Simulation summary

| Compound | Space group | Method | Result |
|---|---|---|---|
| PbNi3O6 | C2/m | r2SCAN | maximum on-site magnetic moment 1.58 μ_B; saturation magnetization 0.00 T; energetic preference for ferromagnetism over the lowest-lying alternative ordering -12 meV per magnetic atom |
| CdEu$_4$S$_5$ | I4/m | PBE | maximum on-site magnetic moment 6.68 μ_B; saturation magnetization 1.27 T; magnitude of the spin polarization at the Fermi level 74 %; energetic preference for ferromagnetism over the lowest-lying alternative ordering 18 meV per magnetic atom |